First-principles data

magnesium copper gold antimonide Mg<sub>2</sub>CuAuSb<sub>2</sub> (space group Pm)
functional: DFT (r2SCAN)
density of electronic states at ε<sub>F</sub>: 0.085 per eV per atom

Pd-Cu-Sn compound Pd<sub>12</sub>CuSn<sub>3</sub> (space group P4/mmm)
functional: DFT (r2SCAN)
number of 4d electrons per palladium atom in filled states: 9.4
palladium 4d band centre (filled states only, Fermi level at zero): -2.69 eV
number of 3d electrons per copper atom in filled states: 9.8
copper 3d band centre (filled states only, Fermi level at zero): -2.01 eV
number of 5s electrons per tin atom in filled states: 1.4
tin 5s band centre (filled states only, Fermi level at zero): -7.71 eV

Ta-V-Mo compound Ta<sub>3</sub>VMo<sub>4</sub> (space group P4/mmm)
functional: DFT (r2SCAN)
calculated E<sub>g</sub>: 0.0 eV

C18H28N4O2S2Si (space group P-1)
functional: r2SCAN+rVV10
elastic constant C<sub>24</sub>: -0.4 GPa
elastic constant C<sub>25</sub>: -1.1 GPa
elastic constant C<sub>26</sub>: 0.5 GPa
elastic constant C<sub>34</sub>: 2.1 GPa
elastic constant C<sub>35</sub>: -1.9 GPa
elastic constant C<sub>36</sub>: -2.1 GPa